DFT results

| Formula | Space group | System | Theory | Result |
|---|---|---|---|---|
| PdPtTe3 | R-3m | (0001) surface, sites: 1 | RPA, on RPBE's structures | OH adsorption energy E_ads calculated within the random-phase approximation (RPA) 1.38 eV; OOH adsorption energy E_ads calculated within the random-phase approximation (RPA) 4.61 eV; RPA adsorption energy of OH relative to that of OOH -3.23 eV |
| CrPt2 | I4/mmm | - | r²SCAN | net magnetic moment μ 0.00 Bohr magnetons per atom |
| alpha-MoNiO4 | - | - | a search for hops corrected in HSE06 (with a learned potential, which alone relaxed some or all structures) | lowest barrier to long-range interstitial Cu migration with the HSE06 hybrid functional 0.505 eV |
| SnInCuSe4 | I-4, No. 82 | Cd(i) defect | the study of a defect (r²SCAN, against HSE06's band edges) | defect formation energy at mid-gap under the most favorable growth conditions 0.76 eV; midgap interstitial formation energy E_form relative to the elemental phase -0.43 eV |
| SnAgMn | F-43m, No. 216 | - | r²SCAN | E_form 0.05 eV/atom |
| BeCu2GeSe4 | I-4, No. 82 | - | HSE06+D3 | atomic volume 19.5 A^3/atom |
| Zn8Ge4Si4AsP15 | P1, No. 1 | - | r²SCANh | E_form -0.35 eV/atom |
| GaPt2 | Pmma, No. 51 | - | r²SCAN | elastic shear modulus 74 GPa; Young's modulus E 199 GPa |